beta-bismuth orthotantalate, substitutional Fe on the Ta site (site 2 of 2), doped with 25% iron by HSE => unit cell dimension a 5.434 angstrom, cell length b 7.636 angstrom, c 7.690 angstrom, average of the 6 shortest interatomic distances from the doping site 2.068 angstrom, atomic volume change ΔΩ/Ω0 -4.707 %